Calculated properties

With r2SCAN-D4//ωB97X-D3(BJ), we obtain for the F⁻ + CF₃CHCF channel in DEA to gaseous CF₃CH=CF₂ (parent molecule: 1,1,3,3,3-pentafluoropropene) (remark: not checked against measurements) a 0 K thermochemical threshold energy of 2.09 eV.